Compound; Symmetry; Case; Theory; Remark; Result
CdSO4; Cmcm; (110) surface, ending in half a plane of Cd over O; r²SCAN; -; surface energy 0.72 J m-2
alpha-Al2O3; R-3c; C on O's site next to Zr on Al's site; HSE06; "C_O–Zr_Al(-3) has rearranged away from the named sites; the host may rearrange around C_O–Zr_Al(-3); another spin is within 0.1 eV"; total magnetic moment in charge state -3 0 μ_B
rhombohedral LaAlO₃; -; lanthanum vacancy (Vac_La) diffusion, charge state -3; RPA+ on HSE06's orbitals; "In 80 sites r2SCAN's value is 5.07 eV, so it may not be converged with the cell's size; r2SCAN's value in the smaller cell, where this and the later corrections are taken, differs from the larger cell's by 0.32 eV; not checked against measurements"; Em (shortest jump, 3.79 Å) 5.22 eV
D023 MnPd3; I4/mmm; dilute Y solute; r²SCAN; it replaces Mn; "ΔH_soln (at solute saturation) 0.41 eV; misfit volume ΔV 10.1 Å³ per solute atom"